Computed values

With DFT (r2SCAN), we obtain for Sc3SbIn2F14 (Imm2) (external pressure of 10 GPa) a d_max from F to its first coordination shell of 2.490 angstrom and a ΔV/V0 of -10.02 %.